Computed values

O2PbSc2 in I4/mmm, #139, (103)-oriented surface by r²SCAN -> work function Φ 3.66 eV
A15 triniobium aluminide by RPBE (remark: −0.71 eV on another face) -> hydrogen adsorption energy calculated with the RPBE functional -0.952 eV